crystal, symmetry, system, theory, remark, result
ilmenite cadmium metastannate (0001), -, 10.0 Å film, GGA-PBEsol, -, E_vac − E_VBM 6.45 eV
monoclinic SnGeSi₄N₈, "Pm, #6", "neutral vacancy on the N sublattice (site 7 of 8), 28-atom cell, from the pure elements", LDA, doubtful: it includes the strain energy of another functional's geometry, E_f 2.38 eV
orthorhombic SiGe, "Imm2, #44", "P dopant on a Ge site, under +1.2% of biaxial strain in the (110) plane, 1 in 16", PET-OMat-S (machine-learned potential), -, substitution energy 0.07 eV
orthorhombic ZrTiNbN₃, "Imm2, #44", -, PET-MAD-S 1.6 (machine-learned potential), -, V/N 10.8 Å3/atom
SrCaTe2, P4/mmm, "(110) surface, 19.4 Å film", LAK, -, conduction band minimum below the vacuum level 2.51 eV
MoReS2Se2, Cm, "sheet, 1 layer", PBE+D3(BJ), -, cleavage energy 0.63 J/m^2
monoclinic Ga₂Al₃As₅ (11-20), "Cm, #8", 6.0 Å film, PET-OMat-S (machine-learned potential), -, surface energy γ 0.68 J/m^2
Nb6BiSb, Pm-3, "Sn substituting for Sb, 1 in 4", GGA-PBEsol, doubtful, electronic DOS in a window of about ±0.4 eV centered on the Fermi energy 0.627 states/eV per atom